First-principles data

We ran DFT-r2SCAN on the (103) surface of Sr₁₂Ti₁₀GeSiO₃₆ (P2/m, No. 10) and found that its surface formation energy is 1.3 J/m^2.
We ran DFT-r2SCAN on Mn₂AuTe₆ (Pnnm, No. 58) and found that its elastic shear modulus is 19 GPa and its modulus of elasticity is 47 GPa.
When WCrAs4 (C2/m) is calculated with DFT-r2SCAN, the mass density is 8.81 g cm⁻³, the energy relative to competing phases is 66 meV atom⁻¹, the cohesive energy (E_coh) is 3.93 eV per atom and the total DOS at the Fermi energy is 0.20 per eV per atom.
We ran DFT-r2SCAN on Ho2ScHfRe6Ir2 (P3m1) and found that its bulk modulus B is 234 GPa.
When CaZn(CO₃)₂ (P4̄n2, No. 118) is calculated with DFT-r2SCAN, the elastic shear modulus is 27 GPa and the modulus of elasticity is 72 GPa.
When KIr₂As₂ (I4/mmm, No. 139) is calculated with DFT-r2SCAN, the ΔHf is -0.5 eV per atom.
When the neutral N vacancy in Mg₃Be₁₂Al₂N₁₂ (P3̄1m, No. 162) is calculated with DFT-r2SCAN, the vacancy-induced change in total magnetic moment is 1 Bohr magnetons.
When CuCrHfS₄ (Imma, No. 74) (double counting: following, kelvin: 600) is calculated with r2SCAN+DMFT at 600 K, paramagnetic, the largest PM-state long-lived site magnetic moment along one axis calculated with DMFT is 3.04 Bohr magnetons.
When the neutral S vacancy in Sr₄As₂S (I4̄2d, No. 122) is calculated with r2SCAN+rVV10, the vacancy-induced change in total magnetic moment is 0.00 Bohr magnetons.
When interstitial Cu in LuYAl2O6 (Pmn21) is calculated with r2SCAN, against HSE06's band edges, the donor energy level below the bottom of the conduction band is 1.75 eV, the acceptor ionisation energy (EA − EV) is 6.10 eV and the depth of the defect's deepest level from the nearer band edge is 1.75 eV.
We ran DFT-r2SCAN on ThMo₆As₂Te₆ (R3̄, No. 148) and found that its elastic shear modulus is 38 GPa and its modulus of elasticity is 99 GPa.
When Y26Ni4Co9PdSi13I25 (R3) is calculated with DFT-r2SCAN (remark: the magnetic order is undecided), the magnetization M is 0.1 μ_B/atom.
When Ni6B5 (Pnma) is calculated with DFT-r2SCAN, the cell volume per atom is 8 Å^3/atom.
When the (101̄2) surface of TiMoN₂ (P6₃/mmc, No. 194) is calculated with DFT-r2SCAN, the workfunction is 4.2 eV.
We ran r2SCAN+rVV10 on TlGa₃(BO₃)₄ (R3̄c, No. 167) and found that its bulk modulus B is 197 GPa.
We ran r2SCAN+U on Cu₅GaGe₅BO₁₈ (P1, No. 1) and found that its calculated bandgap is 2.0 eV.